Computed values

r2SCAN ΔSCF on r2SCAN+rVV10 geometries gives an F atom (bonded to Mo; F-Mo 1.87 Å) of intact adsorbed MoF6 on pristine NiAl(110) (θ = 1.08 nm⁻²) (remark: not checked against measurements; partly dissociated, with a bond stretched by over 18%) a core-level F 1s binding-energy shift (relative to F bonded to Mo in gaseous MoF6, after adding the adsorbate-free surface's work function) of -5.23 eV, an initial-state part of the F 1s shift (relative to F bonded to Mo in gaseous MoF6, after adding the adsorbate-free surface's work function) of -2.46 eV and a final-state (screening) part of the F 1s shift (relative to F bonded to Mo in gaseous MoF6, after adding the adsorbate-free surface's work function) of -2.77 eV.